1. HfZrRh (Fmmm): r2SCAN meta-GGA formation energy -0.59 eV/atom
2. NaMgCl3 (R-3): DFT (PBEsol) (remark: without LO-TO splitting) highest zone-center phonon 310 cm-1
3. CaSnN₂ (P6₃/mmc): r2SCAN meta-GGA formation energy -0.56 eV/atom
4. Ti₄Tc (Cmcm): r2SCAN meta-GGA magnetic moment 0.00 μB/atom